Tb₆MgO₆Cl₈ (No. 164)
functional: r2SCAN+rVV10
crystal density: 5.41 g/cm^3